First-principles data

Compound, Symmetry, System, Method, Calculated energy gap [eV]
BeCdSn2As4, I-4, -, hybrid DFT (HSE06), 0.80
(1 0 1)-oriented Cs2SCl4Br2 surface, I4/mmm, 11.9 Å thick layer, r²SCAN+D3(BJ)+SOC, 2.15